1. amorphous InGaZnO4 of low density (5.53 g/cm³), Zn atom (bonded to 4 O; 2.66 Å from the defect) at an O vacancy holding two H (charge +2; as one H on metal and a hydroxyl; the missing O was bonded to 4 In; nearest metals In at 2.3 Å, In at 2.3 Å, In at 2.3 Å, In at 2.6 Å and Ga at 3.6 Å): LAK on r²SCAN geometries (remark: such values missed their lab check; a learned potential made the glass; the sign means little, as η is near 1) quadrupole coupling C_Q of ⁶⁷Zn -10.4 MHz